Calculations on AgAu (P4/nmm) (on the lattice of AgIn) with DFT (PBEsol) yield a resistivity from phonons at 300 K (in the basal plane) of 12.47 μΩ cm, a resistivity from phonons at 300 K (along c) of 16.15 μΩ cm, an electron-phonon coupling constant λ of 0.725 and an electrons' mean free path at 300 K of 7.696 nm.